Simulation summary

W2OsB2 (Pnnm)
functional: r²SCAN
shortest B–B distance: 1.86 Å
shortest Os–B distance: 2.18 Å
shortest W–B distance: 2.29 Å

Ti3Ru2Pd (P4/mmm)
functional: r²SCAN
compression modulus: 203 GPa